- TaPtTe4 [No. 10]: GGA-PBEsol calculated band gap 0.0 eV
- Ti2AlC MAX phase [P63/mmc], +1% uniaxial strain along [0001]: GGA-PBEsol calculated band gap 0.0 eV [measured: unstrained Ti2AlC (MAX phase, P63/mmc): band gap = 0 eV (a metal, no gap)]
- InGa7Te3Se5 [No. 156]: evGW0@r²SCAN calculated band gap 1.4 eV
- Ag2AuIn [P4/mmm]: AM05 calculated band gap 0.0 eV
- In6AsP5 [P31m], +1.5% shear strain between [11-20] and [1-100]: r²SCANh calculated band gap 1.4 eV
- In2Ga3Al2P7 [No. 160], [1-100] axis strained uniaxially by -0.75%: GGA-PBEsol calculated band gap 1.0 eV
- Ba2LaTaO6 [R-3], at 6 GPa: rev-vdW-DF2 calculated band gap 3.8 eV
- BiSeBr [No. 11], at the lattice parameters of BiSeI: rev-vdW-DF2 calculated band gap 1.1 eV [measured: unstrained BiSeBr (Pnma): optical gap = 1.54 eV (light polarised E perpendicular to c)]